First-principles data

crystal & symmetry & case & theory & remark & result \\
\hline
BaZn2Si & R-3m & - & HSE & - & density of states within about 0.2 eV of the Fermi level 0.518 states/eV per atom; mean Fermi velocity 5.502 10⁵ m/s; shear modulus (Hill average) 18.54 GPa; Young's modulus (Hill average) 48.59 GPa; elastic constant C11 81.89 GPa; elastic constant C12 35.55 GPa \\
Au₃Ir & Pm3̄m, No. 221 & at the lattice parameters of IrPd₃ & WC & doubtful & density of states within about 0.2 eV of the Fermi level 0.749 states/eV per atom \\
A15 trichromium silicide & - & - & LDA & - & density of states within about 0.2 eV of the Fermi level 0.680 states/eV per atom \\
Mg2AgAl & P63/mmc & on the lattice of Mg2PdAl & LDA & - & density of states within about 0.2 eV of the Fermi level 0.273 states/eV per atom \\